Computed values

Formula, Method, Sn-S distance (new bond in the first product) [Å], Sn-S Mayer bond order (new bond in the first product), Hirshfeld charge on the Sn in the first product [e], H-Cl distance (new bond in the second product) [Å], H-Cl Mayer bond order (new bond in the second product)
the gas-phase protolysis SnCl2 + CH3SH → Sn(CH3S)Cl + HCl, ωB97X-D3(BJ), 2.38, 1.17, 0.38, 1.28, 0.99